Calculated properties

formula & symmetry & system & functional & lattice constant a [Å] & lattice constant b [Å] & lattice constant c [Å] & mean distance from the doped site to its nearest neighbour [Å] & change in volume per atom [%] \\
\hline
orthorhombic Rb$_2$PdF$_2$Cl$_2$ & No. 65 & $\mathrm{Se_{Cl}}$ center, 1/8 substitution & DFT-HSE06 & 8.401 & 10.88 & 3.993 & 2.345 & 0.516 \\